{"compound": "missing O atom with 2 F atoms added, near the boundary of amorphous HfO2 on amorphous In3GaZn2O8", "system": "0.5 Å into the amorphous In3GaZn2O8 from interface 1", "method": "r2SCAN", "remark": "one site in one model; shallow levels aren't counted", "stable charge state q for any E_F in the a-In3GaZn2O8 gap [e]": 0.00}
{"compound": "In-site W with added H close to the a-Al2O3/a-In3GaZn2O8 interface", "system": "2.5 Å into the amorphous In3GaZn2O8 from interface 1", "method": "r2SCAN", "remark": "one site in one model; shallow levels aren't counted; includes a wider rearrangement of the stack; its depth differs with its charge", "stable charge state q for any E_F in the a-In3GaZn2O8 gap [e]": 4}